First-principles data

Cu2ZnO4 [I41/amd], at 600 K by r²SCAN → lattice thermal conductivity (a) 16 W/(m K), lattice thermal conductivity (b) 16 W/(m K), lattice thermal conductivity (c) 3.2 W/(m K)
monoclinic Ba2N3Nb [C2/c, #15], evaluated at temperature T = 600 K by r²SCAN → lattice thermal conductivity (a) 1.4 W/(m K), lattice thermal conductivity (b) 0.97 W/(m K), lattice thermal conductivity (c) 1.1 W/(m K)